| formula | space group | functional | result |
|---|---|---|---|
| GaMg<sub>6</sub>Pd<sub>2</sub> | Immm | r2SCAN meta-GGA | resistivity times mean free path along worst axis 20.4 ×10⁻¹⁶ Ω m² |
| CoPtZn<sub>2</sub> | Fm-3m | r2SCAN meta-GGA | shear modulus 54.2 GPa; Young's modulus 146 GPa; Poisson ratio 0.35; density 12 g/cm³; hydrostatic bulk modulus 161 GPa; universal anisotropy index 3.6 |
| Ga<sub>2</sub>TiZr<sub>6</sub> | P-62m | r2SCAN meta-GGA | wavelength (dip in reflectance) 450 nm; reflectance (dip in reflectance) 49 % |
| Ti4Fe3Ni | Pmmm | r2SCAN meta-GGA | mean interband ε2 from 800 to 2500 nm 28 |
| AuLa<sub>3</sub>Se<sub>7</sub>Sn | P6<sub>3</sub> | r²SCAN+rVV10 | band centre from the valence band top (filled shells, Sn 5s) -8.09 eV; electrons per atom (filled shells, Sn 5p) 2.1; electrons per atom (filled shells, Se 4p) 4.6; band centre from the valence band top (filled shells, Se 4p) -2.23 eV |
| Ca2AsCl | C2/c | HSE06 hybrid DFT | calculated band gap 2.04 eV |
| PdSnY | P-62m | r2SCAN meta-GGA | wavelength (dip in reflectance) 520 nm; reflectance (dip in reflectance) 41 % |
| Ag<sub>3</sub>Br<sub>10</sub>K<sub>4</sub> | I4/mmm | r²SCAN+rVV10 | states at the Fermi level per eV per atom of its element (Ag 4d) 0.43; states at the Fermi level per eV per atom of its element (Br 4p) 0.34 |